1. MgNbF6 (11-1) (C2/m), terminated by a half layer of F over F, from the bulk band edges: DFT-r2SCAN valence band maximum below the vacuum level 5.27 eV
2. Al3O3N (100) (Pnma), terminated by a half layer of AlON over Al2O2, AlON and Al2O2, from the bulk band edges: DFT-HSE06 valence band maximum below the vacuum level 7.98 eV